Calculated properties

Q: What does DFT-r2SCAN give for a Ga atom (bonded to 4 O; 2.41 Å from the defect) at interstitial H (charge -1; as a hydroxyl; nearest metals Ga at 2.3 Å, Ga at 2.4 Å, In at 2.5 Å, Ga at 2.6 Å and In at 2.9 Å) in amorphous indium gallium zinc oxide with an atomic ratio of In:Ga:Zn = 1:2:1 (remark: such values missed their lab check; a learned potential made the glass; metals trap two of the electrons, and in HSE06 such forms are almost never as stable as charge +1; includes a lasting rearrangement of the glass)?
A: The ⁷¹Ga quadrupole coupling constant (C_Q) is -15.8 MHz and the EFG tensor asymmetry is 0.88.

Q: What does HSE06 ΔSCF on r²SCAN+rVV10 geometries give for a Ga atom (bonded to 3 C, and to O of the surface) of intact adsorbed GaEt3 on β-Si3N4(0001) (6.0 OH/nm², 6.0 NH/nm²) (areal coverage of 0.67 per square nanometer) (remark: not checked against measurements; the surface is metastable, as it has a lower form)?
A: The Ga 2p3/2 core-level shift (CLS) vs. gas-phase TEGa Ga bonded to 3 C is -1.23 eV.

Q: What does DFT-HSE06 give for a V_O filled by one H in amorphous In-Al-O, In:Al = 2:1 (mean over sites, Fermi level at the conduction band minimum, against ½O2 and ½H2) (remark: a learned potential made the glass; not checked against measurements; some of its traps are shallow in r2SCAN, and may ionise in a larger cell; at some sites another trap is over 1 eV lower)?
A: The formation energy in charge state -1 is 4.51 eV.

Task: estimate the DFT-HSE06 result for a W atom occupying a Hf lattice site paired with an O vacancy defect in HZO (Pc) (ordered alloy, lowest-energy configuration for each charge state) (remark: not checked against measurements).
Answer: relaxation volume in charge state +3 with the Fermi level at the valence band maximum -1.4 Å³ and ΔV_rel (q = +3, EF = EC) 3.8 Å³

Task: estimate the r²SCAN+rVV10 result for the reaction O-Fe(C5H5)* + O3 → O-Fe(C5H5O3)* (oxidant's insertion; following O-H* + FeCp2 → O-Fe(C5H5)* + CpH; the grafted Fe is bonded to one O and one OH of the surface) on α-cristobalite SiO2(101) with 4.9 single silanols per nm² (1.63 nm² cell) (remark: not checked against measurements; a barrierless path may exist; one determinant describes ozone poorly).
Answer: activation barrier relative to an intermediate 0.29 eV, energy of the transition state above the separated reactants -0.65 eV and energy barrier of the reverse step 0.73 eV

Task: estimate the result of a mean-field microkinetic model on optB88-vdW//rev-vdW-DF2 (worse than guessing on published processes) for thermal ALD of copper on a Cu(111) surface from Cu(hfac)2 (hfac = hexafluoroacetylacetonate) followed by (CH3)3CNH2 (doses: 10 Pa for 2 s then 100 Pa for 10 s, with 5 s purges, hfac: hexafluoroacetylacetonate) (remark: this model missed its lab check; the precursor already loosens a ligand as it lands; the model has no sink for the precursor's carbon, so any that stays limits growth; no growth of Cu; that may be false, as this functional puts deposition too far uphill).
Answer: net Cu deposition per ALD cycle at 100 °C 0.00 atoms/nm²

Task: estimate the DFT-HSE06 result for vanadium (V, which isn't a vacancy) on Al's site in alpha-Al2O3 (R-3c) (charge 0, spin 1, about C3 symmetry, nucleus: Al with 6 O at 1.85 to 1.99 Å, 2.69 Å from the atom with the most spin) (remark: the isotropic part lacks core polarization).
Answer: smallest-magnitude principal component of A(²⁷Al) 0.74 MHz, aluminum-27 A-tensor principal value ranked second by magnitude -1.81 MHz and largest-magnitude principal value of the ²⁷Al hyperfine tensor -1.81 MHz

Q: What does DD-r²SCAN give for a Pd atom occupying a Zr lattice site in monoclinic zirconium dioxide (M_tot = 0 μ_B at q = 0, M_tot = 1 μ_B at q = -1)?
A: The acceptor ionization energy (0/-) is 2.53 eV and the trap depth Ec − Et (0/-) is 3.48 eV.